Simulation summary

DFT-r2SCAN gives Zn5Zr3 in Cmcm, #63 an optical dielectric constant (real part, 633 nm) of -3.9 and an ε2 at 633 nm of 14.

DFT-r2SCAN predicts that Co6NiRh in P-6m2 has an optical dielectric constant (real part, 633 nm) of -10 and an ε2 at 633 nm of 38.

DFT-r2SCAN gives AuPd4Sc in Cmmm, #65 an optical dielectric constant (real part, 633 nm) of 6.1 and an ε2 at 633 nm of 24.

DFT-r2SCAN gives Zn4LaSr in Imm2, #44 an optical dielectric constant (real part, 633 nm) of -9.2 and an ε2 at 633 nm of 16.